Calculated properties

compound & symmetry & case & theory & remark & result & expt. \\
\hline
GaAlBSb3 & C2221 & - & r²SCAN & without LO-TO splitting & top zone-centre optical mode 523 cm^-1 & - \\
ScMo5 & C2/m & biaxial ε∥ = +0.75%, (001) plane & PBEsol & without LO-TO splitting & top zone-centre optical mode 290 cm^-1 & - \\
Y2Ni6B & Fm-3m & - & HSE06 & - & atomic volume 13.0 Å³/atom & - \\
BeO & P42/mnm & uniaxial strain ε = -2% along [110] & HSE06 & without LO-TO splitting & top zone-centre optical mode 1005 cm^-1 & unstrained BeO (bromellite, P63mc): highest zone-centre phonon 1097 cm⁻¹ (Raman) \\